DFT results

With r2SCAN, we obtain for Al-site P (P_{Al}) in AlN (charge state +2) an average Bader charge of 4 N atoms 1.7 Å from the defect center of -2.27 e, an average Bader charge of 12 Al atoms 3.1 Å from the defect center of 2.40 e and a Bader charge on a single N atom at 3.1 Å from the defect centre of -2.39 e. Calculations on an N atom (bonded to 3 H, and to Si of the surface; donating an H bond to N) of intact adsorbed NH3 on Si3N4 (amorphous, 4.3 NH2 + 4.3 NH per nm²) (adsorption density 0.86 nm⁻²) with r2SCAN on r2SCAN+rVV10 geometries (remark: one small patch, and a learned potential made the glass; the surface is metastable, as it has a lower form) yield an initial-state Bader charge of N (no core hole) of -1.39 e, a Bader atomic charge q(N) in the core-hole final state, hole charge counted of -1.39 e and an adsorbate Bader electron gain in the core-hole state (overstates charge transfer) of 0.21. Calculations on an N atom (bonded to 2 C and Hf; accepting an H bond from O) of intact adsorbed Hf(NEtMe)4 on dried amorphous SiO2, with strained, exposed Si and 1.4 free OH per nm² (coverage 0.69 per nm²) with r2SCAN on r2SCAN+rVV10 geometries (remark: one small patch, and a learned potential made the glass; the surface is metastable, as it has a lower form; at best metastable, as a reacted form is lower) yield an initial-state Bader charge of N (no core hole) of -1.29 e, a Bader atomic charge q(N) in the core-hole final state, hole charge counted of -1.19 e and an adsorbate Bader electron gain in the core-hole state (overstates charge transfer) of 0.11. With r2SCAN, we obtain for N-site As neighboring H at an interstitial site (As_{N}–H_{i}) in GaN (charge +1, atom: N with 1 H at 1.03 Å and 3 Ga at 1.97 to 1.98 Å, 1.0 Å from the defect) a ground-state partial charge on nitrogen from Bader analysis of -1.52 e and a defect-induced change in the Bader charge on nitrogen of 0.09 e.